Simulation summary

| formula | space group | system | method | E_surf [J m-2] |
|---|---|---|---|---|
| tetragonal Ti₄N₃ | I4/mmm, no. 139 | (001) facet | r²SCAN | 1.8 |
| orthorhombic MgAl₂SiN₄ | Pmn2₁, no. 31 | (010) facet | r²SCAN | 2.1 |
| monoclinic Na₃Sc₇Zr₃S₁₅ | Cm, no. 8 | (203̄) facet | r²SCAN | 0.5 |
| monoclinic MgNiIr₅CdB₂ | P2/m, no. 10 | (001) facet, non-spin-polarized | r²SCAN | 2.0 |